crystal; symmetry; theory; result
LiCmTiO₄; #129; r2SCAN shifted to the HSE06 gap; "static refractive index n(0) 2.10; high-frequency dielectric constant 4.41; n(589 nm) 2.15; long-wavelength birefringence 0.024; Δn at 589 nm 0.017; reciprocal dispersive power 29"
Ca2MgPd4Sb3; P-4m2; DFT-r2SCAN; average volume per atom 21.8 Å³ per atom
GeTe₂; #43; r2SCAN+rVV10; "dE_g/dP -47.7 meV/GPa; calculated V(dE_g/dV) 0.84 eV; calculated dE_g^dir/d ln V 1.50 eV; bulk modulus B 17.7 GPa"
HfVAt6; P-31m; r2SCAN+rVV10; "ΔE_hull 0.0 meV/atom; crystallographic density Dx 7.73 g/cm³; formation energy E_f calculated with spin–orbit coupling (SOC) -0.562 eV/atom"